Computed values

Within r²SCAN, spinel FeCr2S4 (Fd-3m, cubic) (at 2 GPa) is found to have a net spin moment of 0.29 μ_B/atom. As measured, FeCr2S4 (spinel, Fd-3m) at ambient pressure has a saturation moment per atom of 0.214 μB. Sc5Ni15B (P4/mmm) was studied in GGA-PBE, where its net spin moment equals 0.04 μ_B/atom. Within GGA-PBE, MnFeNi6 (P4/mmm, tetragonal) (+1% biaxial strain in the (001) plane) is found to have a net spin moment of 1.24 μ_B/atom. Within GGA-PBE, ZrNiGe (Pnma, orthorhombic) is found to have a net spin moment of 0.00 μ_B/atom.